First-principles data

- Sr2Pt2Zn (space group Immm): DFT-r2SCAN states at the Fermi level 0.43 per eV per atom
- La5Pd5Ag2 (space group C2/m): DFT-r2SCAN states at the Fermi level 0.61 per eV per atom
- C3 Mn1 Sc2 (space group No. 55): DFT-r2SCAN states at the Fermi level 0.27 per eV per atom
- Ni2 Pt1 Ti2 (space group No. 127): DFT-r2SCAN states at the Fermi level 0.56 per eV per atom
- Ni2PdTe2 (space group C2/c): DFT-r2SCAN states at the Fermi level 0.63 per eV per atom
- Ag1 Sb1 Sn2 Te4 (space group No. 10): r2SCAN+rVV10 states at the Fermi level 0.17 per eV per atom
- Al1 Au1 Nb1 Zn1 (space group No. 47): DFT-r2SCAN states at the Fermi level 0.47 per eV per atom
- Cu2 Ga1 Zr2 (space group No. 127): DFT-r2SCAN states at the Fermi level 0.64 per eV per atom
- Ir3 Pt3 Zr10 (space group No. 189): DFT-r2SCAN states at the Fermi level 0.94 per eV per atom
- Co4 Ta1 Ti5 (space group No. 123): DFT-r2SCAN states at the Fermi level 0.68 per eV per atom
- Pt5 Zn1 (space group No. 65): DFT-r2SCAN states at the Fermi level 0.78 per eV per atom
- Sc4RuPt3 (space group I4/mmm): DFT-r2SCAN states at the Fermi level 0.42 per eV per atom
- Cr1 P4 V1 (space group No. 8): DFT-r2SCAN states at the Fermi level 0.15 per eV per atom
- Ag2 Pd1 Sc1 (space group No. 216): DFT-r2SCAN states at the Fermi level 0.49 per eV per atom
- La1 N2 Ta1 (space group No. 62): DFT-r2SCAN states at the Fermi level 0.28 per eV per atom
- Co3 Ga16 Sc4 (space group No. 123): DFT-r2SCAN states at the Fermi level 0.17 per eV per atom